[PBEsol (partly with r2SCAN force constants) + T-matrix and Boltzmann transport] B1 magnesium monoxide, arsenic dopant on a magnesium site (As_Mg), 1×10²⁰ cm⁻³ of defects in the +3 charge state, neglecting phonon-carrier scattering (remark: the same calculation in r2SCAN missed its lab check on dopants that give free carriers; the defect's scattering is probably a little low): 300 K lattice thermal conductivity with phonon MFPs boundary-limited to 20 nm = 15.7 W/m·K, 300 K lattice thermal conductivity with phonon MFPs boundary-limited to 100 nm = 23.8 W/m·K, 300 K lattice thermal conductivity with phonon MFPs boundary-limited to 1000 nm = 31.5 W/m·K
[r2SCAN + T-matrix and Boltzmann transport] beta-Si3N4 (space group P63/m), interstitial Li, charge +1, no free-carrier scattering, averaged over directions (remark: this method missed its lab check on dopants that give free carriers; the defect's scattering is probably a little low; this method makes the pure crystal's conductivity far too high; rough, as an atom is too loosely held to be harmonic): 300 K lattice thermal conductivity at a defect density of 1E17 cm-3 = 205 W/m·K, lattice thermal conductivity at room temperature for a defect concentration of 1 × 10¹⁸ cm⁻³ = 204 W/m·K, 300 K lattice thermal conductivity at a defect density of 1E19 cm-3 = 199 W/m·K, lattice thermal conductivity at room temperature for a defect concentration of 1 × 10²⁰ cm⁻³ = 173 W/m·K, 300 K lattice thermal conductivity at a defect density of 1E21 cm-3 = 104 W/m·K
[PBEsol (partly with r2SCAN force constants) + T-matrix and Boltzmann transport] zincblende gallium monoarsenide, magnesium in an interstitial position (Mgᵢ), 1×10²⁰ cm⁻³ of defects in the +2 charge state, neglecting phonon-carrier scattering (remark: the same calculation in r2SCAN missed its lab check on dopants that give free carriers; the defect's scattering is probably a little low): κ_L (300 K, massless defect, IFC perturbation only) = 26.7 W/m·K
[PBEsol (partly with r2SCAN force constants) + T-matrix and Boltzmann transport] zinc-blende InP (space group F-43m), Sb on In's site, charge +2, no free-carrier scattering, 1e20 defects/cm³ (remark: the same calculation in r2SCAN missed its lab check on dopants that give free carriers; the defect's scattering is probably a little low): 300 K lattice thermal conductivity with phonon MFPs boundary-limited to 20 nm = 3.80 W/m·K, 300 K lattice thermal conductivity with phonon MFPs boundary-limited to 100 nm = 8.89 W/m·K, 300 K lattice thermal conductivity with phonon MFPs boundary-limited to 1000 nm = 20.0 W/m·K
[r2SCAN + T-matrix and Boltzmann transport] zinc-blende GaP (space group F-43m), H on P's site, charge +2, H relaxed off the site, no free-carrier scattering, 1e20 defects/cm³ (remark: this method missed its lab check on dopants that give free carriers; the defect's scattering is probably a little low; rough, as an atom is too loosely held to be harmonic): 300 K lattice thermal conductivity with phonon MFPs boundary-limited to 20 nm = 5.34 W/m·K, 300 K lattice thermal conductivity with phonon MFPs boundary-limited to 100 nm = 9.22 W/m·K, 300 K lattice thermal conductivity with phonon MFPs boundary-limited to 1000 nm = 13.6 W/m·K
[PBEsol (partly with r2SCAN force constants) + T-matrix and Boltzmann transport] 4H-carborundum, sodium dopant on a silicon site (Na_Si), 4H phase, silicon k position, q = -3, 1×10²⁶ defects/m³, orientation-averaged, no scattering by free electrons or holes (remark: the same calculation in r2SCAN missed its lab check on dopants that give free carriers; the defect's scattering is probably a little low; from a small supercell, whose images affect the defect strongly): lattice thermal conductivity κ_L at room temperature including only the force-constant perturbation of the defect = 201 W/m·K
[PBEsol (partly with r2SCAN force constants) + T-matrix and Boltzmann transport] wurtzite AlN (space group P63mc), Cd on Al's site, charge -1, no free-carrier scattering, 1e20 defects/cm³, averaged over directions (remark: the same calculation in r2SCAN missed its lab check on dopants that give free carriers; from a small supercell, whose images affect the defect strongly): lattice thermal conductivity κ_L at room temperature in the mass-only approximation for defect scattering = 133 W/m·K
[r2SCAN + T-matrix and Boltzmann transport] B3 aluminum monophosphide, zirconium dopant on an aluminum site (Zr_Al), 1×10²⁰ cm⁻³ of defects in the +1 charge state, neglecting phonon-carrier scattering (remark: this method missed its lab check on dopants that give free carriers; the defect's scattering is probably a little low): lattice thermal conductivity κ_L at room temperature including only the force-constant perturbation of the defect = 58.5 W/m·K
[HSE06 (partly with r2SCAN force constants) + T-matrix and Boltzmann transport] boron nitride (BN) (space group F4̄3m), magnesium in an interstitial position (Mgᵢ), 1×10²⁰ cm⁻³ of defects in the +2 charge state, neglecting phonon-carrier scattering (remark: the same calculation in r2SCAN missed its lab check on dopants that give free carriers; the defect's scattering is probably a little low; from a small supercell, whose images affect the defect strongly): 300 K lattice thermal conductivity with phonon MFPs boundary-limited to 20 nm = 49.8 W/m·K, 300 K lattice thermal conductivity with phonon MFPs boundary-limited to 100 nm = 104 W/m·K, 300 K lattice thermal conductivity with phonon MFPs boundary-limited to 1000 nm = 177 W/m·K
[r2SCAN + T-matrix and Boltzmann transport] diamond (carbon), substitutional iridium dopant (Ir_C), charge state +1, free-carrier scattering neglected (remark: this method missed its lab check on dopants that give free carriers): 300 K lattice thermal conductivity at a defect density of 1E17 cm-3 = 2310 W/m·K, lattice thermal conductivity at room temperature for a defect concentration of 1 × 10¹⁸ cm⁻³ = 2140 W/m·K, 300 K lattice thermal conductivity at a defect density of 1E19 cm-3 = 1470 W/m·K, lattice thermal conductivity at room temperature for a defect concentration of 1 × 10²⁰ cm⁻³ = 472 W/m·K
[HSE06 (partly with r2SCAN force constants) + T-matrix and Boltzmann transport] zincblende boron monophosphide (space group F4̄3m), ruthenium dopant on a boron site (Ru_B), 1×10²⁰ cm⁻³ of defects in the +1 charge state, neglecting phonon-carrier scattering (remark: the same calculation in r2SCAN missed its lab check on dopants that give free carriers; from a small supercell, whose images affect the defect strongly): lattice thermal conductivity κ_L at room temperature in the mass-only approximation for defect scattering = 159 W/m·K, lattice thermal conductivity κ_L at room temperature including only the force-constant perturbation of the defect = 298 W/m·K
[r2SCAN + T-matrix and Boltzmann transport] diamond cubic elemental silicon (space group Fd3̄m), substitutional indium dopant (In_Si), 1×10²⁰ cm⁻³ of defects in the -1 charge state, neglecting phonon-carrier scattering (remark: this method missed its lab check on dopants that give free carriers): 300 K lattice thermal conductivity with phonon MFPs boundary-limited to 20 nm = 13.4 W/m·K, 300 K lattice thermal conductivity with phonon MFPs boundary-limited to 100 nm = 25.9 W/m·K, 300 K lattice thermal conductivity with phonon MFPs boundary-limited to 1000 nm = 39.5 W/m·K
[HSE06 (partly with r2SCAN force constants) + T-matrix and Boltzmann transport] wurtzite zinc monoxide, scandium dopant on a zinc site (Sc_Zn), direction-averaged, q = +1, n_def = 1e20 cm⁻³, carrier-phonon scattering not included (remark: the same calculation in r2SCAN missed its lab check on dopants that give free carriers): lattice thermal conductivity κ_L at room temperature in the mass-only approximation for defect scattering = 52.6 W/m·K
[PBEsol (partly with r2SCAN force constants) + T-matrix and Boltzmann transport] hexagonal indium mononitride, tin dopant on an indium site (Sn_In), defects of charge +1, no scattering by free electrons or holes, mean over crystal directions (remark: the same calculation in r2SCAN missed its lab check on dopants that give free carriers; the defect's scattering is probably a little low; the host's gap nearly or wholly closes in this functional): 300 K lattice thermal conductivity at a defect density of 1E17 cm-3 = 112 W/m·K, lattice thermal conductivity at room temperature for a defect concentration of 1 × 10¹⁸ cm⁻³ = 112 W/m·K, 300 K lattice thermal conductivity at a defect density of 1E19 cm-3 = 110 W/m·K, lattice thermal conductivity at room temperature for a defect concentration of 1 × 10²⁰ cm⁻³ = 94.0 W/m·K, 300 K lattice thermal conductivity at a defect density of 1E21 cm-3 = 53.8 W/m·K
[HSE06 (partly with r2SCAN force constants) + T-matrix and Boltzmann transport] IGZO (ZnInGaO₄) (space group R3m), arsenic dopant on a gallium site (As_Ga), ordered host, 1×10²⁰ defects per cm³ in charge state 0 (remark: the same calculation in r2SCAN missed its lab check; the real, disordered material conducts heat much less well): in-plane (⊥ c) lattice thermal conductivity at room temperature = 18.6 W/m·K, κ_ph(300 K) along c = 14.8 W/m·K
[HSE06 (partly with r2SCAN force constants) + T-matrix and Boltzmann transport] bixbyite In2O3 (space group Ia-3), vacancy on In's site, C2-symmetric In site, charge -3, no free-carrier scattering, 1e20 defects/cm³ (remark: the same calculation in r2SCAN missed its lab check on dopants that give free carriers; the defect's scattering is probably a little low; the change in the bonds probably reaches beyond the atoms calculated; a lower structure may have been missed; this charge state may not be the stable one): 300 K lattice thermal conductivity with phonon MFPs boundary-limited to 20 nm = 3.21 W/m·K, 300 K lattice thermal conductivity with phonon MFPs boundary-limited to 100 nm = 4.93 W/m·K, 300 K lattice thermal conductivity with phonon MFPs boundary-limited to 1000 nm = 7.87 W/m·K